Calculated properties

formula, case, method, remark, estimated asymptotic outward kinetic energy of H2O for an initial recoil energy of 2.051 eV [eV], estimated asymptotic outward kinetic energy of H2O for an initial recoil energy of 3.418 eV [eV]
"amorphous HfO2 with 6.7 OH per nm², then modified (added HCl: 0.8 per nm²)", "recoil ejection of H2O from the surface, T = 0 K, supercell area 1.19 nm², outward normal recoil of the whole H2O species, with its O atom 0.73 Å deeper than the topmost atom and 1 O–Hf bond to the surface", r²SCAN molecular dynamics, not checked against measurements; a learned potential made the glass, 0.18, 1.53